Computed values

PbSi3O8 (Immm, orthorhombic) was studied in DFT (PBEsol) (remark: doubtful: the cell and its end members may not have kept one structure), where its energy of mixing ΔE_mix (reference states: PbO2 and SiO2, both in space group P42/mnm) equals 200.6 meV per atom.

antifluorite K2S (at p = 3 GPa) was studied in GW (G0W0@PBE), where its calculated energy band gap equals 4.52 eV.

Within DFT (PBEsol), HfV3N4 (P4/mmm, tetragonal) is found to have a lowest optical phonon frequency at Γ (imaginary shown as negative) of -101.7 cm^-1.

Within PET-OMat-S (machine-learned potential), Ti2AlCu (P4mm, tetragonal) is found to have a G_VRH of 55.01 GPa, a VRH Young's modulus of 142.4 GPa, a C11 of 175.1 GPa, a C12 of 62.35 GPa, a C13 of 103.3 GPa and a C33 of 151.0 GPa.

Within DFT (PBE), RhO2 (P42/mnm, tetragonal) ((110)-plane biaxial strain: -1.5%) is found to have an atomic volume of 10.4 Å³/atom.

Within DFT (PBEsol), Na4IBr3 (Pm-3m, cubic) is found to have an enthalpy of formation of -1.60 eV/atom.

rock-salt ZrB was studied in DFT (PBEsol), where its atomic volume equals 14.4 Å³/atom.

Ag was studied in DFT (r2SCAN), where its average band velocity magnitude at E_F equals 14.69 10⁵ m/s, its G_VRH equals 30.05 GPa, its VRH Young's modulus equals 82.21 GPa, its C11 equals 125.1 GPa, its C12 equals 93.27 GPa and its C44 equals 45.91 GPa. In the lab, it shows a shear modulus of 30 GPa (bulk), a Young's modulus of 75 GPa (fcc), a C11 of 124 GPa (A1, single crystal, 298 K, adiabatic), a C12 of 93.67 GPa (single crystal, 293 K, adiabatic) and a C44 of 46.1 GPa (single crystal).